We ran HSE06 on Sn2Ge3S2Se3 in R3m and found that its calculated electronic band gap is 0.23 eV.